compound; symmetry; system; method; remark; result; lab value
Fe2CoNi; P4/mmm; -; PET-OMat-S (machine-learned potential); -; "elastic modulus C11 130.2 GPa; elastic modulus C12 151.7 GPa; elastic modulus C13 102.5 GPa; elastic modulus C33 218.8 GPa; elastic modulus C44 101.0 GPa"; -
TaReS4; P-6m2; -; rev-vdW-DF2; -; "lattice parameter a 3.286 angstrom; c 11.86 angstrom; density ρ 7.420 g/cm^3; average nearest-neighbor distance 2.435 angstrom"; -
B2 CoAl; Pm-3m; -; EAM (force field); -; "shear modulus (VRH average) 30.33 GPa; modulus of elasticity (Hill average) 84.48 GPa; elastic modulus C11 140.6 GPa; elastic modulus C12 126.8 GPa; elastic modulus C44 71.41 GPa; Poisson's ratio (Voigt–Reuss–Hill average) 0.393"; Young's modulus = 300 GPa
CaF2; P4/mmm; -; PBE; -; ΔE relative to Pnma 188.1 meV atom⁻¹; -
Zn3S2Se; Cc; -2.4% uniaxial deformation along [100], cell otherwise fixed; WC; -; theoretical band-gap energy 2.28 eV; -
TaReS3Se; P3m1; -; PBE+D3(BJ); -; volume 18.2 Å³/atom; -
GaBN2; R3m; at 5 GPa; r2SCAN; -; theoretical band-gap energy 3.34 eV; -
MnFe4Co2Ni3; P4mm; -; r2SCAN; -; theoretical band-gap energy 0.00 eV; -
rock-salt SnTe; -; at 1 GPa; PBE0; doubtful: the run may have ended in a false, metastable or unconverged electronic or spin state; theoretical band-gap energy 0.60 eV; SnTe (rock-salt, Fm-3m) at ambient pressure: band gap = 0.3 eV (0 K, direct)
ordered Hf0.75Ti0.25O2; P4/mmm; at 20 GPa; PBE; doubtful; direction-averaged hole mass mh (harmonic mean) 0.685 m0; -
In4AuAlAs5P; Cm; at the lattice parameters of In4GaAlAs5P; PBE; -; "average nearest-neighbor distance 2.551 angstrom; average distance from the Au site to its 4 nearest neighbors 2.530 angstrom"; -
ordered NbW0.5Mo0.5S4; Pmm2; -; GFN1-xTB (tight binding); doubtful: it relaxed to a cell whose proportions differ from the given one's by over 8%; lowest zone-center optical phonon frequency (negative if imaginary) 25.78 cm⁻¹; -
BiSbSe3; R3m; -; MS2; doubtful: it includes the strain energy of another functional's geometry; formation energy per atom -0.28 eV per atom; -
WSSe; -; 2D slab, uniaxial strain of +1% parallel to the shortest primitive vector; r2SCAN; -; E_vac − E_VBM 5.58 eV; -
wurtzite InN; -; -; rev-vdW-DF2; -; formation energy per atom -0.02 eV per atom; formation enthalpy = -4.8 kcal/mol (298 K)
PbZnS2; P3m1; -; MACE-MPA-0 (machine-learned potential); doubtful: it includes the strain energy of another functional's geometry; formation energy per atom -0.50 eV per atom; -